Task: estimate the PBE+U result for inverse spinel copper ferrite (Imma).
Answer: E_f -1.38 eV per atom
In the lab, CuFe2O4 (phase not stated) shows a formation enthalpy of -966.5 kJ/mol, or -1.431 eV/atom (298 K).